DFT results

Ag2CuAl5 in Cmmm, -2.25% biaxial strain in the (010) plane, other dimensions held; PBEsol; density of states within about 0.2 eV of the Fermi energy: 0.335 states/eV per atom; strain energy E$_{s}$: 13.51 meV atom⁻¹; mean in-plane normal stress in the tension-positive convention: -6.451 GPa
orthorhombic Nb$_{2}$TiN$_{3}$ in Immm, -1.5% equibiaxial strain in (100); r2SCAN; density of states within about 0.2 eV of the Fermi energy: 0.417 states/eV per atom; strain energy E$_{s}$: 8.587 meV atom⁻¹; mean in-plane normal stress in the tension-positive convention: -9.151 GPa
TiAuNiGa in F-43m; LAK; density of states within about 0.2 eV of the Fermi energy: 0.577 states/eV per atom; mean Fermi velocity ⟨v$_{F}$⟩: 4.247 10⁵ m/s
cubic CaZn in Pm-3m; LDA; density of states within about 0.2 eV of the Fermi energy: 0.668 states/eV per atom; mean Fermi velocity ⟨v$_{F}$⟩: 6.012 10⁵ m/s
GaSnBi in I4mm, +1% biaxial strain in the (100) plane; PBEsol; density of states within about 0.2 eV of the Fermi energy: 0.511 states/eV per atom; mean Fermi velocity ⟨v$_{F}$⟩: 11.04 10⁵ m/s; mean in-plane normal stress in the tension-positive convention: 0.563 GPa
cubic Sc$_{6}$MgZnO$_{2}$ in Fm-3m; rMS-RPBEl; density of states within about 0.2 eV of the Fermi energy: 0.481 states/eV per atom
trigonal Mg$_{2}$VO$_{3}$ in P-3m1; LDA; density of states within about 0.2 eV of the Fermi energy: 0.287 states/eV per atom
monoclinic Rh$_{2}$FeSe$_{6}$ in C2/m; AM05 (remark: doubtful: the average over energy may be far from the value at the Fermi level itself, and can even change the other way); density of states within about 0.2 eV of the Fermi energy: 0.366 states/eV per atom
tetragonal MnRu$_{2}$PtNi$_{4}$ in P4/mmm; PBEsol; density of states within about 0.2 eV of the Fermi energy: 1.486 states/eV per atom; spin polarization around the Fermi energy: 15.08 %; largest local spin magnetic moment μ$_{spin}$: 2.559 μ_B; magnetocrystalline anisotropy energy (positive for an easy axis): 0.115 meV atom⁻¹; E$_{MCA}$/V (easy axis positive): 1.546 MJ/m³; orbital magnetic moment μ$_{L}$ of the most magnetic species: 0.037 μ_B
orthorhombic PdPb in Cmcm; LAK; density of states within about 0.2 eV of the Fermi energy: 0.603 states/eV per atom; mean Fermi velocity ⟨v$_{F}$⟩: 7.331 10⁵ m/s
rock-salt GaTe; r2SCAN+D4; density of states within about 0.2 eV of the Fermi energy: 0.375 states/eV per atom; mean Fermi velocity ⟨v$_{F}$⟩: 11.93 10⁵ m/s
monoclinic Al$_{4}$N$_{2}$PSb in Cm, at the lattice parameters of Ga$_{4}$N$_{2}$PSb; r2SCAN+rVV10; density of states within about 0.2 eV of the Fermi energy: 0.220 states/eV per atom
orthorhombic TiCrAs$_{2}$ in Pmc2$_{1}$; BLYP; density of states within about 0.2 eV of the Fermi energy: 0.746 states/eV per atom; spin polarization around the Fermi energy: -11.51 %; largest local spin magnetic moment μ$_{spin}$: 2.139 μ_B
CaF2-type NiSi$_{2}$; r2SCAN; density of states within about 0.2 eV of the Fermi energy: 0.274 states/eV per atom; mean Fermi velocity ⟨v$_{F}$⟩: 6.757 10⁵ m/s; Hill shear modulus: 58.97 GPa; E$_{Hill}$: 157.9 GPa; second-order elastic constant C$_{11}$: 206.1 GPa; second-order elastic constant C$_{12}$: 141.8 GPa
orthorhombic WRh$_{2}$Co in Cmcm; r2SCAN; density of states within about 0.2 eV of the Fermi energy: 0.841 states/eV per atom
tetragonal LaReIn$_{5}$ in P4/mmm; r2SCAN; density of states within about 0.2 eV of the Fermi energy: 0.486 states/eV per atom